Simulation summary

| Compound | Symmetry | System | Functional | Remark | Electron band mass [m_e] | lab value |
|---|---|---|---|---|---|---|
| NaCaYF6 | P3 | - | PBEsol | - | 0.57 | - |
| PbB2ZrO6 | R-3 | - | TASK | doubtful | 1.64 | - |
| C10H12O8 | P-1 | at a pressure of 6 GPa | HSE06+D3(BJ) | - | 3.52 | - |
| barium lutetium silver sulfide BaLuAgS3 | Cmcm | (001) in-plane biaxial strain of -0.5% | r²SCAN | - | 0.63 | - |
| rubidium rhodium hydride Rb3RhH6 | Fm-3m | - | LAK | - | 0.56 | - |
| BiAsS3 | R3m | - | r2SCAN+D3(BJ) | - | 0.33 | - |
| β-tridymite SiO2 | P63/mmc | +3.6% shear strain between [1-100] and [0001] | BLYP | - | 0.61 | SiO2 (amorphous): electron mass 0.5 m_e (film, tunnelling effective mass, thermally grown thin oxide, Fowler-Nordheim tunnelling) |
| yttrium sulfide Y2S3 | Fddd | - | r²SCAN | - | 0.48 | - |
| Ag6SbPSe6 | R3 | - | PBEsol | - | 0.34 | - |
| Ag2GeS3 | Cc | (001) in-plane biaxial strain of +1.5% | r²SCAN | - | 0.16 | - |
| MnCdS2 | P-4m2 | - | r²SCAN | not the ground state | 0.23 | - |
| barium calcium hafnium oxide Ba3CaHf2O8 | P-3m1 | - | LDA | - | 0.41 | - |
| lead cadmium beryllium sulfide Pb2CdBeS4 | P3m1 | - | MVS | - | 1.24 | - |
| LiBaCa3B3N6 | R-3m | - | mTASK | - | 0.71 | - |
| Al2SSe2 | Cc | uniaxial ε_[001] = +1%, ε⊥ = 0 | HSE06 | - | 0.26 | - |
| PbCO3 | Pmmn | - | TASK | - | 1.64 | - |
| Cu2MnHfS4 | I-42m | - | HSE06 | doubtful: the result may have an error that comes from the set-up or the analysis | 0.61 | - |
| C6H13ClN2 | Cmc21 | at 2 GPa | r2SCAN+D3(BJ) | doubtful: two programs disagree under rVV10 | 1.10 | - |
| S | P-1 | at 0.5 GPa | rev-vdW-DF2 | doubtful | 1.02 | - |
| NaSnF2I | P21/m | - | HSE06 | - | 0.70 | - |
| C6H8O4 | P1 | (010) in-plane biaxial strain of +2.4% | r2SCAN+D3(BJ) | doubtful | 2.94 | - |
| hafnium zirconium tin sulfide Hf2ZrSnS8 | P1 | at a pressure of 1 GPa | rev-vdW-DF2 | doubtful | 0.49 | - |
| C7H6ClN3O4S2 | P1 | +1.5% biaxial strain in the (001) plane, other dimensions held | HSE06+D3 | doubtful | 5.58 | - |
| AlGa3Te3Se | Cm | - | rev-vdW-DF2 | doubtful: it relaxed to a cell whose proportions differ from the given one's by over 8% | 0.29 | - |